At the PBEsol level, Si: the Si(001) surface with 1 C and 2 O added, structure 3de8dd shows a relative energy (starting structure = 0) of -1.89 eV.